First-principles data

crystal, system, theory, remark, change in E_ads with respect to the pristine surface (positive = less strongly bound) [eV]
(CH3)3CN on Mo(110) with 9.1 preadsorbed O atoms per nm², periodic surface cell of 1.75 square nanometres, RPBE//rev-vdW-DF2, the same calculation in rev-vdW-DF2 missed its lab check on clean surfaces; the clean surface's cell may differ in width, 0.60
Al(CH3)3 adsorbed on Ru(0001) with a precoverage of 5.9 CH3 nm⁻², periodic surface cell of 1.02 square nanometres, rev-vdW-DF2, "this method missed its lab check on clean surfaces; the layer rearranges into a higher form than its reference, and a lower one may exist; an adsorbed state may be short-lived", 0.72
chd adsorbed on Rh(111) precovered with 1.9 acac per nm², "1.57 nm² cell, acac: acetylacetonate, chd: 1,3-cyclohexadiene", optB88-vdW//rev-vdW-DF2, the same calculation in rev-vdW-DF2 missed its lab check on clean surfaces; the clean surface's cell may differ in width, 0.33
"SiH2I2 adsorbed on the Si-precovered (2.6 nm⁻²), Ni/Si-terminated (111) surface of NiSi", periodic surface cell of 1.16 square nanometres, RPBE//rev-vdW-DF2, the same calculation in rev-vdW-DF2 missed its lab check on clean surfaces; an adsorbed state may be short-lived; it binds differently on the clean surface, 0.06
OH adsorbed on Ir(111) precovered with 1.9 (EtCp) per nm², 1.61 nm² cell, rev-vdW-DF2, this method missed its lab check on clean surfaces; the clean surface's cell may differ in width, -0.05
Al(CH3)3 adsorbed on Al/Ni-terminated NiAl(110) precovered with 7.5 Cl per nm², 0.94 nm² cell, r2SCAN+rVV10//rev-vdW-DF2, the same calculation in rev-vdW-DF2 missed its lab check on clean surfaces; it binds differently on the clean surface, 0.45